Simulation summary

With hybrid DFT (HSE06), we obtain for a phosphorus dopant on a silicon site in monoclinic Cu2SiS3 a transition level above valence band (+1/0) of 0.66 eV, a transition level below conduction band (+1/0) of 1.80 eV, a transition level above valence band (0/-1) of 0.98 eV and a transition level below conduction band (0/-1) of 1.47 eV.
With DFT (r2SCAN), we obtain for the (1 0 0) surface of C15 EuRh2 (top layer half a layer of Rh, then Eu) an outer atoms move out from slab middle (Rh) of -0.24 Å.
Calculations on the (0001) surface of Hf2PtAl3 in R-3m (ending in 3 Al over Hf and, on the other side, ending in Hf over Pt) with DFT (r2SCAN) yield a mean surface energy of 2.06 J/m² and a mean tensile surface stress averaged over directions of 2.2 N/m.
With DFT (r2SCAN), we obtain for a configurationally random alloy of V3SeTe3 in C2/m a formation energy of -0.69 eV/atom.
With DFT (r2SCAN), we obtain for the Ge–Ru antisite pair in low-temperature Ru2Ge3 (charge: 0) an energy to exchange two nearby atoms of 4.56 eV.
Calculations on the fluorine-vacancy pair (F_O–V_Si) in sinoite (Si2N2O) with hybrid DFT (HSE06) yield a net spin moment (charge -1) of 2 μB and a net spin moment (charge -2) of 1 μB.
Calculations on the (0 1 0) surface of triclinic MnInF3 in P-1 (top layer 2 F, then Mn, from the bulk band edges) with r2SCAN+U+rVV10 yield an ionization potential of 4.36 eV.
Calculations on the (1 0 3) surface of tetragonal LaFe2P2 in I4/mmm (top layer Fe, then P) with DFT (r2SCAN) yield an outer atoms move out from slab middle (Fe) of -0.27 Å.
With hybrid DFT (HSE06), we obtain for the (1 1 0) surface of monoclinic CsTh2(PO4)3 in C2/c (top layer O (out of PO), then 2 O, Cs, P (out of PO) and O, from the bulk band edges) an electron affinity of 1.58 eV.
With r2SCAN+U, we obtain for the (0 1 0) surface of orthorhombic Ba6Mn5O16 in Cmce (top layer BaO (out of BaMnO), then MnO, 2 O, BaO, Mn (out of BaMnO) and BaO) an outer atoms move out from slab middle (Ba) of -0.11 Å and an outer atoms move out from slab middle (O) of -0.04 Å.
Calculations on the selenium vacancy in chalcopyrite AgGaSe2 with DD-RSH-CAM yield a transition level above valence band (+2/0) of 0.92 eV, a transition level below conduction band (+2/0) of 0.94 eV, a transition level above valence band (0/-1) of 1.70 eV and a transition level below conduction band (0/-1) of 0.16 eV.
Calculations on the (100) surface of Heusler Co2MnGa in Fm-3m (ending in MnGa over 2 Co) with DFT (r2SCAN) yield a work function of 3.76 eV.
With DFT (r2SCAN), we obtain for a configurationally random alloy of (FexRh1−x)2MnAl (x = 0.25) in Fm-3m a formation energy of -0.63 eV/atom.
Calculations on the (01-120) surface of rhombohedral CdGa4Sb4Se in R3m (top layer CdGa4Sb4, then Se, from the bulk band edges) with r2SCAN+rVV10 yield an electron affinity of 4.27 eV.
With DFT (r2SCAN), we obtain for the neutral oxygen vacancy in tetragonal Ta9VO25 in I-4 (site 8g at 0.06 0.43 0.49, O-rich) a unrelaxed formation energy of 5.73 eV and a change of net moment of 2 μB.
With DFT (r2SCAN), we obtain for a random alloy of ZnGeAs1.786P0.214 in I-42d a mean nearest neighbour distances (Zn–As) of 2.45 Å, a mean nearest neighbour distances (Zn–P) of 2.37 Å, a mean nearest neighbour distances (Ge–As) of 2.44 Å and a mean nearest neighbour distances (Ge–P) of 2.36 Å.